Calculated properties

Q: What does transition-state theory on HSE06-D3(BJ)//r²SCAN+rVV10 give for the reaction O-H* + O-ZrCl3* → (O)2ZrCl2* + HCl (later ligand exchange; following O-H* + ZrCl4 → O-ZrCl3* + HCl; the grafted Zr is bonded to one O and one OH of the surface) on hydroxylated α-cristobalite SiO₂(101) with 4.9 single silanols per nm² (1.63 nm² surface cell) (remark: r2SCAN+rVV10 missed its lab check on barriers; the products lie above the transition state)?
A: The log10 of the rate constant in s⁻¹ at 100 °C is 5.3, the log10 of the rate constant in s⁻¹ at 200 °C is 6.9, the log10 of the rate constant in s⁻¹ at 300 °C is 8.0 and the log10 of the rate constant in s⁻¹ at 400 °C is 8.7.